formula, space group, system, functional, result
LaScS2, "P4/mmm, no. 123", -, DFT-r2SCAN, formation energy from the elements -2.1 eV atom⁻¹
CaMg2CdO4, "Cmmm, no. 65", +1.5% biaxial strain in the (001) plane, DFT-HSE06, theoretical min. direct gap 4.295 eV
LaAgCdP2, "P3m1, no. 156", -, PET-OMat-S (machine-learned potential), elastic tensor component C44 24.94 GPa; Poisson's ratio from the Hill-averaged bulk and shear moduli 0.290; polycrystalline longitudinal sound velocity 4.369 km s⁻¹; transverse wave speed cT in a polycrystalline solid 2.375 km s⁻¹; ΘD (elastic) 278.6 K
CdTlP3O6, "R3, no. 146", -, SevenNet-0 (machine-learned potential), cell volume per atom 18 Å^3/atom